First-principles data

With HSE, we obtain for the F(i)-Mg(In) complex in cubic indium oxide (remark: Mg_In–F_i can rearrange into a lower defect; F_i can rearrange into a lower defect) an E_bind (Mg(In)^{1-} + F(i)^{0} ⇌ (Mg(In)-F(i))^{1-}, isolated defects minus complex) of 0.40 eV and an E_bind (Mg(In)^{1-} + F(i)^{1-} ⇌ (Mg(In)-F(i))^{2-}, isolated defects minus complex) of -0.30 eV.